α-aluminum oxide (R-3c), Ca–vacancy complex (Ca(Al)–V(O)), net charge -1 e / r²SCAN (remark: such values missed their lab check, which had only other elements) / initial-state Al 2p BE shift vs. pristine bulk (one atom at 2.3 Å from the defect center, lower-valued of 2 distinct environments there): -0.68 eV / initial-state Al 2p core-level binding energy shift relative to the pristine crystal for an atom 2.3 Å from the defect center (higher value of 2 inequivalent site types at that distance): -0.44 eV / Al 2p initial-state CLS (binding-energy scale, perfect-crystal reference) of one atom at a distance of 2.5 Å from the defect centre: -0.62 eV / Al 2p initial-state CLS (binding-energy scale, perfect-crystal reference) of one atom at a distance of 3.3 Å from the defect centre: -0.63 eV